clean Si(001)-2×1, with its top layer of Sb, neutral Ga atom on Si's site, 2.36 nm² cell; RPBE//r2SCAN+rVV10 (remark: r2SCAN+rVV10 missed its lab check); segregation energy to the 2nd atomic layer from the 9th (negative = energetically favored) -0.46 eV; E_seg, 9th → 3rd layer, between dimer rows (negative if favorable) -0.30 eV; E_seg(9→4), inter-row site, negative = favourable -0.19 eV; E_seg, 9th → 4th layer, under a dimer row (negative if favorable) 0.09 eV; segregation energy from layer 9 to layer 6, negative if favorable -0.01 eV